{"compound": "a free-standing (011) film of 8 cation layers cut from polar orthorhombic (Pca21) Hf0.5Zr0.5O2", "system": "polar axis c, Hf and Zr in alternate planes, with 3 NH3 taken up on each face per 37 Å² cell", "method": "r2SCAN+rVV10", "remark": "not checked against measurements", "fraction of the bulk polar displacement present at the slab centre, along the bulk polar direction [%]": 66, "magnitude of the in-plane cation–anion polar displacement at the film center [Å]": 0.204, "out-of-plane cation displacement relative to the anions at the slab centre (towards the positive face) [Å]": 0.067}
{"compound": "free-standing (101) slab of polar orthorhombic (Pca21) HfO₂ with 6 cation layers", "system": "polar axis along c, 1×2 supercell, 1 O²⁻ transferred from the negative to the positive surface per 73 Å²", "method": "r2SCAN+rVV10", "remark": "not checked against measurements", "fraction of the bulk polar displacement present at the slab centre, along the bulk polar direction [%]": 115, "magnitude of the in-plane cation–anion polar displacement at the film center [Å]": 0.229, "out-of-plane cation displacement relative to the anions at the slab centre (towards the positive face) [Å]": 0.238}
{"compound": "free-standing (011) slab of polar orthorhombic (Pca21) ZrO₂ with 6 cation layers", "system": "polarized along c, with OH⁻ and H⁺ bound to the positive and negative surfaces respectively, each at a coverage of 1 per 38 Å²", "method": "r2SCAN+rVV10", "remark": "not checked against measurements", "fraction of the bulk polar displacement present at the slab centre, along the bulk polar direction [%]": 108, "magnitude of the in-plane cation–anion polar displacement at the film center [Å]": 0.225, "out-of-plane cation displacement relative to the anions at the slab centre (towards the positive face) [Å]": 0.218}
{"compound": "freestanding (112̄0)-oriented film of wurtzite GaN (P63mc, 11 cation layers thick)", "system": "without adsorbed species", "method": "r2SCAN+rVV10", "remark": "not checked against measurements", "fraction of the bulk polar displacement present at the slab centre, along the bulk polar direction [%]": 100, "magnitude of the in-plane cation–anion polar displacement at the film center [Å]": 0.641, "magnitude of the out-of-plane cation–anion polar displacement at the film center [Å]": 0.000}
{"compound": "a free-standing (10-10) film of 4 cation layers cut from wurtzite (P63mc) ZnO", "system": "bare", "method": "r2SCAN+rVV10", "remark": "not checked against measurements", "fraction of the bulk polar displacement present at the slab centre, along the bulk polar direction [%]": 106, "magnitude of the in-plane cation–anion polar displacement at the film center [Å]": 0.664, "magnitude of the out-of-plane cation–anion polar displacement at the film center [Å]": 0.000}